Computed values

r2SCAN+rVV10 gives Cr-doped wurtzite GaN with Cr on 8.33% of cation sites (0 GPa, Ga44Cr4N48 quasirandom supercell, single configuration) a Ga effective coordination number of 4.0, a mean interatomic distance from Ga to its bonded neighbors of 1.945 Å, a Cr effective coordination number of 4.0, a mean interatomic distance from Cr to its bonded neighbors of 1.962 Å, a N effective coordination number of 4.0 and a mean interatomic distance from N to its bonded neighbors of 1.946 Å.

r2SCAN+rVV10 gives the polar Pca2₁ phase of HfO2 with 9.38 cat.% Ga and 9.38 cat.% V (0 GPa, Hf26Ga3V3O64 quasirandom supercell, single configuration) a Ga effective coordination number of 4.8, a mean interatomic distance from Ga to its bonded neighbors of 1.964 Å, a Hf effective coordination number of 6.4, a mean interatomic distance from Hf to its bonded neighbors of 2.112 Å, a V effective coordination number of 4.5 and a mean interatomic distance from V to its bonded neighbors of 1.810 Å.

r2SCAN+rVV10 predicts that layered hexagonal GaN co-doped with 12.5 cat% Be and 12.5 cat% Sn, held flat (0 GPa, Ga36Be6Sn6N48 quasirandom supercell, single configuration) has a Ga effective coordination number of 3.4, a mean interatomic distance from Ga to its bonded neighbors of 1.928 Å, a Sn effective coordination number of 4.1, a mean interatomic distance from Sn to its bonded neighbors of 2.054 Å, a Be effective coordination number of 3.0 and a mean interatomic distance from Be to its bonded neighbors of 1.754 Å.

r2SCAN+rVV10 predicts that layered hexagonal GaN co-doped with 8.33 cat% Be and 8.33 cat% Hf, held flat (0 GPa, Ga40Be4Hf4N48 quasirandom supercell, single configuration) has a Ga effective coordination number of 3.5, a mean interatomic distance from Ga to its bonded neighbors of 1.939 Å, a Be effective coordination number of 3.0, a mean interatomic distance from Be to its bonded neighbors of 1.754 Å, a Hf effective coordination number of 4.3 and a mean interatomic distance from Hf to its bonded neighbors of 2.053 Å.

r2SCAN+rVV10 gives layered hexagonal GaN co-doped with 8.33 cat% Ca and 8.33 cat% Sn, held flat (0 GPa, Ga40Ca4Sn4N48 quasirandom supercell, single configuration) a Ga effective coordination number of 3.6, a mean interatomic distance from Ga to its bonded neighbors of 1.963 Å, a Ca effective coordination number of 4.7, a mean interatomic distance from Ca to its bonded neighbors of 2.263 Å, a Sn effective coordination number of 4.6 and a mean interatomic distance from Sn to its bonded neighbors of 2.101 Å.

r2SCAN+rVV10 gives layered hexagonal (held flat) GaN with Mg on 8.33% of the cation sites and Hf on 8.33% of the cation sites (clamped to the wurtzite phase's (0001) plane at 0% biaxial strain, one quasi-random Ga40Mg4Hf4N48 cell) a Ga effective coordination number of 3.1, a mean interatomic distance from Ga to its bonded neighbors of 1.860 Å, a Mg effective coordination number of 3.5, a mean interatomic distance from Mg to its bonded neighbors of 1.986 Å, a Hf effective coordination number of 4.0 and a mean interatomic distance from Hf to its bonded neighbors of 2.023 Å.

r2SCAN+rVV10 predicts that antipolar orthorhombic (Pbca) ZrO2 with Ga on 6.25% of the cation sites and compensating vacancies on 1.56% of the O sites (clamped to the polar phase's (001) plane at 0% biaxial strain, in its own lowest orientation, one quasi-random Zr30Ga2O63 cell) has a Ga effective coordination number of 5.1, a mean interatomic distance from Ga to its bonded neighbors of 1.987 Å, a Zr effective coordination number of 6.7, a mean interatomic distance from Zr to its bonded neighbors of 2.144 Å, an O effective coordination number of 3.4 and a mean interatomic distance from O to its bonded neighbors of 2.132 Å.

r2SCAN+rVV10 predicts that wurtzite GaN with Mg on 12.5% of the cation sites and W on 4.17% of the cation sites (stress-free, one quasi-random Ga40Mg6W2N48 cell) has a Ga effective coordination number of 3.9, a mean interatomic distance from Ga to its bonded neighbors of 1.943 Å, a Mg effective coordination number of 4.0, a mean interatomic distance from Mg to its bonded neighbors of 2.047 Å, a W effective coordination number of 4.0 and a mean interatomic distance from W to its bonded neighbors of 1.874 Å.

r2SCAN+rVV10 gives antipolar orthorhombic (Pbca) Hf0.75Zr0.25O2 with Ga on 12.5% of the cation sites and compensating vacancies on 3.12% of the O sites (stress-free, one quasi-random Hf21Zr7Ga4O62 cell) a Ga effective coordination number of 5.5, a mean interatomic distance from Ga to its bonded neighbors of 2.005 Å, a Hf effective coordination number of 6.6, a mean interatomic distance from Hf to its bonded neighbors of 2.121 Å, a Zr effective coordination number of 6.7 and a mean interatomic distance from Zr to its bonded neighbors of 2.143 Å.